Calculated properties

[HSEsol] LaTlI (#164), ultrathin sheet, 1 layer: theoretical minimum direct energy gap = 1.391 eV
[r2SCAN+rVV10] InSbGeTe4 (R3m), sheet, 1 layer: average nearest-neighbor distance ⟨d_NN⟩ = 2.944 Å, thickness between the outermost atoms = 10.57 Å, unit-cell parameter a = 4.245 Å
[PET-OMAD-S (machine-learned potential)] Au5AgSi (#123), neutral Si vacancy defect, 28-atom cell, from the pure elements: ΔE_f = 1.0 eV
[DFT-PBEsol] Ca4In8O15N (#1): maximum local spin moment = 0.588 Bohr magnetons